[DFT-PBEsol] BiGaO3 (bismuth gallium oxide) (Cm), at a pressure of 3 GPa: lowest optical phonon frequency at Γ (imaginary shown as negative) = 63.47 cm⁻¹, average high-frequency dielectric constant = 5.851, n∞ (orientational average) = 2.419